{"formula": "magnesium zinc vanadium oxide (Mg14ZnVO16)", "sg": "Pmmm", "xc": "r2SCAN+U", "pressure coefficient of the band gap dE_g/dP [meV/GPa]": 36.6, "calculated volume deformation potential of the band gap aV [eV]": -6.20, "logarithmic derivative of the magnetic moment with respect to volume": 0.08, "bulk modulus of elasticity [GPa]": 170}
{"formula": "KInAs2O7", "sg": "P-1", "xc": "DFT-r2SCAN", "pressure coefficient of the band gap dE_g/dP [meV/GPa]": 24.9, "calculated volume deformation potential of the band gap aV [eV]": -0.95, "calculated direct-gap volume deformation potential aV [eV]": -1.03, "bulk modulus of elasticity [GPa]": 38.0}
{"formula": "Ba2Ag2CuZnF14", "sg": "C2/c", "xc": "DFT-r2SCAN", "pressure coefficient of the band gap dE_g/dP [meV/GPa]": -7.4, "calculated volume deformation potential of the band gap aV [eV]": 0.46, "calculated direct-gap volume deformation potential aV [eV]": 0.46, "logarithmic derivative of the magnetic moment with respect to volume": 0.04, "bulk modulus of elasticity [GPa]": 61.6}
{"formula": "LiNbO3-type lead nickelate", "xc": "r2SCAN+U", "pressure coefficient of the band gap dE_g/dP [meV/GPa]": -3.5, "calculated volume deformation potential of the band gap aV [eV]": 0.51, "calculated direct-gap volume deformation potential aV [eV]": 0.08, "logarithmic derivative of the magnetic moment with respect to volume": 0.10, "bulk modulus of elasticity [GPa]": 147}
{"formula": "Ba2GeSb4S10", "sg": "P42/mbc", "xc": "r2SCAN+rVV10", "pressure coefficient of the band gap dE_g/dP [meV/GPa]": -114, "calculated volume deformation potential of the band gap aV [eV]": 2.97, "calculated direct-gap volume deformation potential aV [eV]": 2.97, "bulk modulus of elasticity [GPa]": 26.1}
{"formula": "K2NdP5O15", "sg": "Cc", "xc": "DFT-r2SCAN", "remark": "4f levels left out", "pressure coefficient of the band gap dE_g/dP [meV/GPa]": 68.4, "calculated volume deformation potential of the band gap aV [eV]": -3.55, "calculated direct-gap volume deformation potential aV [eV]": -3.11, "bulk modulus of elasticity [GPa]": 51.9}
{"formula": "barium sulfate", "sg": "P21/c", "measured": "BaSO4 (barite, Pnma): bulk modulus = 54.5 GPa (isotropic polycrystal average)", "xc": "DFT-r2SCAN", "pressure coefficient of the band gap dE_g/dP [meV/GPa]": 99.7, "calculated volume deformation potential of the band gap aV [eV]": -5.67, "calculated direct-gap volume deformation potential aV [eV]": -6.05, "bulk modulus of elasticity [GPa]": 56.9}
{"formula": "C9H6Cu3O9", "sg": "P21/m", "xc": "r2SCAN+rVV10", "pressure coefficient of the band gap dE_g/dP [meV/GPa]": -6.7, "calculated volume deformation potential of the band gap aV [eV]": 0.18, "calculated direct-gap volume deformation potential aV [eV]": 2.06, "logarithmic derivative of the magnetic moment with respect to volume": 0.09, "bulk modulus of elasticity [GPa]": 27.2}
{"formula": "C10H18O6", "sg": "P21/c", "xc": "r2SCAN+rVV10", "pressure coefficient of the band gap dE_g/dP [meV/GPa]": 106, "calculated volume deformation potential of the band gap aV [eV]": -1.72, "calculated direct-gap volume deformation potential aV [eV]": -1.16, "bulk modulus of elasticity [GPa]": 16.2}
{"formula": "C14H10CdO6", "sg": "P2/c", "xc": "r2SCAN+rVV10", "pressure coefficient of the band gap dE_g/dP [meV/GPa]": -254, "calculated volume deformation potential of the band gap aV [eV]": 2.75, "calculated direct-gap volume deformation potential aV [eV]": 2.70, "bulk modulus of elasticity [GPa]": 10.8}
{"formula": "CuAlSeS", "sg": "Cc", "xc": "DFT-r2SCAN", "pressure coefficient of the band gap dE_g/dP [meV/GPa]": 71.2, "calculated volume deformation potential of the band gap aV [eV]": -5.66, "calculated direct-gap volume deformation potential aV [eV]": -5.66, "bulk modulus of elasticity [GPa]": 79.6}
{"formula": "strontium metatantalate", "sg": "P4/mmm", "xc": "DFT-r2SCAN", "pressure coefficient of the band gap dE_g/dP [meV/GPa]": 10.5, "calculated volume deformation potential of the band gap aV [eV]": -2.27, "calculated direct-gap volume deformation potential aV [eV]": -1.64, "bulk modulus of elasticity [GPa]": 217}
{"formula": "Na2SrMg(PO4)2", "sg": "C2/c", "xc": "DFT-r2SCAN", "pressure coefficient of the band gap dE_g/dP [meV/GPa]": 74.5, "calculated volume deformation potential of the band gap aV [eV]": -6.62, "calculated direct-gap volume deformation potential aV [eV]": -6.49, "bulk modulus of elasticity [GPa]": 88.8}
{"formula": "rubidium sodium niobium sulfide (Rb2NaNbS4)", "sg": "P-1", "xc": "r2SCAN+rVV10", "pressure coefficient of the band gap dE_g/dP [meV/GPa]": -52.7, "calculated volume deformation potential of the band gap aV [eV]": 1.07, "calculated direct-gap volume deformation potential aV [eV]": 0.75, "bulk modulus of elasticity [GPa]": 20.3}
{"formula": "Al2C", "sg": "P63/mmc", "xc": "DFT-r2SCAN", "pressure coefficient of the band gap dE_g/dP [meV/GPa]": -6.3, "calculated volume deformation potential of the band gap aV [eV]": 0.82, "calculated direct-gap volume deformation potential aV [eV]": 0.52, "bulk modulus of elasticity [GPa]": 131}
{"formula": "strontium lanthanum tungsten oxide (Sr2LaWO6)", "sg": "C2/m", "xc": "r2SCAN+U", "pressure coefficient of the band gap dE_g/dP [meV/GPa]": -10.1, "calculated volume deformation potential of the band gap aV [eV]": 1.32, "calculated direct-gap volume deformation potential aV [eV]": 1.11, "logarithmic derivative of the magnetic moment with respect to volume": 0.25, "bulk modulus of elasticity [GPa]": 130}
{"formula": "manganese tungsten oxide (Mn3WO6)", "sg": "R3", "xc": "r2SCAN+U", "pressure coefficient of the band gap dE_g/dP [meV/GPa]": -42.7, "calculated volume deformation potential of the band gap aV [eV]": 6.07, "calculated direct-gap volume deformation potential aV [eV]": 4.99, "logarithmic derivative of the magnetic moment with respect to volume": 0.07, "bulk modulus of elasticity [GPa]": 142}
{"formula": "Ca3Mn2Si3O12", "sg": "I41/a", "xc": "r2SCAN+U", "pressure coefficient of the band gap dE_g/dP [meV/GPa]": 5.6, "calculated volume deformation potential of the band gap aV [eV]": -0.83, "calculated direct-gap volume deformation potential aV [eV]": -0.75, "logarithmic derivative of the magnetic moment with respect to volume": 0.20, "bulk modulus of elasticity [GPa]": 148}
{"formula": "Rb2S", "sg": "Pnma", "xc": "r2SCAN+rVV10", "pressure coefficient of the band gap dE_g/dP [meV/GPa]": 196, "calculated volume deformation potential of the band gap aV [eV]": -3.59, "calculated direct-gap volume deformation potential aV [eV]": -3.59, "bulk modulus of elasticity [GPa]": 18.3}
{"formula": "barium strontium tin sulfide (BaSr2SnS4)", "sg": "Imma", "xc": "r2SCAN+rVV10", "pressure coefficient of the band gap dE_g/dP [meV/GPa]": -89.5, "calculated volume deformation potential of the band gap aV [eV]": 4.80, "calculated direct-gap volume deformation potential aV [eV]": 0.52, "bulk modulus of elasticity [GPa]": 53.6}
{"formula": "thorium nitride bromide", "sg": "P4/nmm", "xc": "r2SCAN+rVV10", "pressure coefficient of the band gap dE_g/dP [meV/GPa]": -68.4, "calculated volume deformation potential of the band gap aV [eV]": 2.91, "calculated direct-gap volume deformation potential aV [eV]": 3.87, "bulk modulus of elasticity [GPa]": 42.6}
{"formula": "C10H8B2N4F4", "sg": "C2/m", "xc": "r2SCAN+rVV10", "pressure coefficient of the band gap dE_g/dP [meV/GPa]": -125, "calculated volume deformation potential of the band gap aV [eV]": 1.78, "calculated direct-gap volume deformation potential aV [eV]": 1.78, "bulk modulus of elasticity [GPa]": 14.2}
{"formula": "SrB2O4", "sg": "Pbcn", "xc": "DFT-r2SCAN", "pressure coefficient of the band gap dE_g/dP [meV/GPa]": 88.5, "calculated volume deformation potential of the band gap aV [eV]": -5.43, "calculated direct-gap volume deformation potential aV [eV]": -5.42, "bulk modulus of elasticity [GPa]": 61.4}
{"formula": "C25H24AgN8O3P", "sg": "P1", "xc": "r2SCAN+rVV10", "pressure coefficient of the band gap dE_g/dP [meV/GPa]": -86.8, "calculated volume deformation potential of the band gap aV [eV]": 1.00, "calculated direct-gap volume deformation potential aV [eV]": 1.27, "bulk modulus of elasticity [GPa]": 11.5}
{"formula": "barium phosphide (Ba5P3)", "sg": "P63/mcm", "xc": "r2SCAN+rVV10", "pressure coefficient of the band gap dE_g/dP [meV/GPa]": 13.9, "calculated volume deformation potential of the band gap aV [eV]": -0.43, "calculated direct-gap volume deformation potential aV [eV]": -0.86, "logarithmic derivative of the magnetic moment with respect to volume": 0.03, "bulk modulus of elasticity [GPa]": 31.0}
{"formula": "zinc manganese iron oxide (Zn3MnFe8O16)", "sg": "P-4m2", "xc": "r2SCAN+U", "pressure coefficient of the band gap dE_g/dP [meV/GPa]": -16.1, "calculated volume deformation potential of the band gap aV [eV]": 2.91, "logarithmic derivative of the magnetic moment with respect to volume": 0.09, "bulk modulus of elasticity [GPa]": 181}
{"formula": "strontium zinc zirconium sulfide (Sr2ZnZrS5)", "sg": "Cmc21", "xc": "DFT-r2SCAN", "pressure coefficient of the band gap dE_g/dP [meV/GPa]": -48.1, "calculated volume deformation potential of the band gap aV [eV]": 2.47, "calculated direct-gap volume deformation potential aV [eV]": 2.25, "bulk modulus of elasticity [GPa]": 51.4}
{"formula": "GeV(BO3)2", "sg": "R-3", "xc": "r2SCAN+U", "pressure coefficient of the band gap dE_g/dP [meV/GPa]": -10.0, "calculated volume deformation potential of the band gap aV [eV]": 1.71, "calculated direct-gap volume deformation potential aV [eV]": 1.45, "logarithmic derivative of the magnetic moment with respect to volume": 0.07, "bulk modulus of elasticity [GPa]": 170}
{"formula": "FrICl6", "sg": "R-3m", "xc": "r2SCAN+rVV10", "pressure coefficient of the band gap dE_g/dP [meV/GPa]": -103, "calculated volume deformation potential of the band gap aV [eV]": 1.42, "calculated direct-gap volume deformation potential aV [eV]": 1.29, "bulk modulus of elasticity [GPa]": 13.8}
{"formula": "barium bismuth oxide (Ba3Bi2O8)", "sg": "R-3m", "xc": "DFT-r2SCAN", "pressure coefficient of the band gap dE_g/dP [meV/GPa]": 11.7, "calculated volume deformation potential of the band gap aV [eV]": -0.73, "calculated direct-gap volume deformation potential aV [eV]": -0.73, "bulk modulus of elasticity [GPa]": 62.4}
{"formula": "(O2)Bi2F6", "sg": "Cmce", "xc": "r2SCAN+rVV10", "pressure coefficient of the band gap dE_g/dP [meV/GPa]": -245, "calculated volume deformation potential of the band gap aV [eV]": 4.54, "calculated direct-gap volume deformation potential aV [eV]": 3.73, "logarithmic derivative of the magnetic moment with respect to volume": 0.04, "bulk modulus of elasticity [GPa]": 18.5}
{"formula": "LiInThBr6", "sg": "P-31c", "xc": "r2SCAN+rVV10", "pressure coefficient of the band gap dE_g/dP [meV/GPa]": -315, "calculated volume deformation potential of the band gap aV [eV]": 4.81, "calculated direct-gap volume deformation potential aV [eV]": 4.81, "bulk modulus of elasticity [GPa]": 15.2}